Simulation summary

Within DFT (PBEsol), interstitial Co in orthorhombic Hf<sub>2</sub>TiN (Immm) is found to have a binding energy of one added Co atom of -1.80 eV, a volume that one added Co atom takes up of 12.2 Å³ and a change of the cell's net moment with one Co atom added of 0.00 μB.